formula  system  functional  remark  result
an isolated pair of neutral S and Sr atoms  lowest electronic state found, relative to the separate atoms  scalar-relativistic MP2  not checked against measurements  interaction energy (0.2 Å apart) 11182.5 eV; interaction energy (0.25 Å apart) 6853.4 eV; interaction energy (0.3 Å apart) 4467.5 eV; interaction energy (0.35 Å apart) 3083.4 eV; interaction energy (0.4 Å apart) 2229.7 eV; interaction energy (0.45 Å apart) 1637.7 eV
zinc-blende GeSi  Pt dopant on a Si site (Pt(Si)), single-mode relaxation time approximation, ordered lattice, neutral defects, n_def = 1e20 cm⁻³, T = 300 K  r²SCAN + T-matrix and Boltzmann transport  this method missed its lab check; may not be converged in the phonon mesh; rough, as its electronic state depends on the k-points; the real, disordered material conducts heat much less well; rough, as an atom is too loosely held to be harmonic  phonon frequency (below which 50% of the heat is carried) 3.5 THz; phonon mean free path (below which 50% of the heat is carried) 27 nm